Computed values

Ni3Zn2SbO8 [R-3m, #166] was studied in r2SCAN+U, where its net magnetization equals 0.0 μB per atom.

Within r2SCAN+U, lead actinium cobalt oxide (PbAc2CoO6) [P21/c, #14] is found to have a net magnetization of 0.0 μB per atom.

Within DFT (r2SCAN), La5Ni2Au [I4/mcm] is found to have a net magnetization of 0.2 μB per atom.

intermetallic Sc4NiAl [F-43m, #216] was studied in DFT (r2SCAN), where its net magnetization equals 0.1 μB per atom.

CuSO4·H2O [P-1] was studied in DFT (r2SCAN), where its net magnetization equals 0.0 μB per atom.

Sc2FeIr9 [P4/mmm] was studied in DFT (r2SCAN), where its net magnetization equals 0.0 μB per atom.

Within r2SCAN+U+rVV10, thallium silver vanadium bromide (Tl2AgVBr6) [P-1, #2] is found to have a net magnetization of 0.0 μB per atom.

cesium uranium osmium oxide (Cs2U3OsO12) [R-3m, #166] was studied in DFT (r2SCAN), where its net magnetization equals 0.0 μB per atom.

Within DFT (r2SCAN), silver plutonium sulfide (Ag2PuS3) [Immm, #71] is found to have a net magnetization of 0.7 μB per atom.

Within r2SCAN+U, rubidium thallium vanadium fluoride (Rb2TlV2F7) [I4/mmm, #139] is found to have a net magnetization of 0.0 μB per atom.

Within r2SCAN+rVV10, lithium neptunium tin chloride (LiNpSn2Cl8) [P-1, #2] is found to have a net magnetization of 0.3 μB per atom.

Within DFT (r2SCAN), Rb3LiHg2F9 [P-3m1] is found to have a net magnetization of 0.1 μB per atom.

Within r2SCAN+U, actinium neptunium oxide (Ac2NpO6) [Pnnm, #58] is found to have a net magnetization of 0.1 μB per atom.

Within DFT (r2SCAN), intermetallic CoPt3Cu2 [Cmmm, #65] is found to have a net magnetization of 0.0 μB per atom.

Within DFT (r2SCAN), PdAsO4 [Pnc2] is found to have a net magnetization of 0.0 μB per atom.

Within r2SCAN+U, bismuth magnesium iron oxide (BiMg30FeO32) [P4/mmm, #123] is found to have a net magnetization of 0.0 μB per atom.

YCr4Fe8 [I4/mmm] was studied in DFT (r2SCAN), where its net magnetization equals 1.2 μB per atom.

barium cobalt gold phosphide (BaCoAuP) [P4/nmm, #129] was studied in DFT (r2SCAN), where its net magnetization equals 0.2 μB per atom.

Within r2SCAN+rVV10, Ce2SeCl2 [R-3m, #166] is found to have a net magnetization of 0.0 μB per atom.

Within DFT (r2SCAN), intermetallic V5CrGa2 [I4/mmm, #139] is found to have a net magnetization of 0.0 μB per atom.

CsK2UF8 [I4/mmm] was studied in r2SCAN+U, where its net magnetization equals 0.1 μB per atom.

Within DFT (r2SCAN), intermetallic LaNi12 [I4/mmm, #139] is found to have a net magnetization of 0.5 μB per atom.

intermetallic Ni4Cu2Zn [C2/m, #12] was studied in DFT (r2SCAN), where its net magnetization equals 0.2 μB per atom.

Within DFT (r2SCAN), uranium cobalt silicide (UCoSi2) [Cmcm, #63] is found to have a net magnetization of 0.0 μB per atom.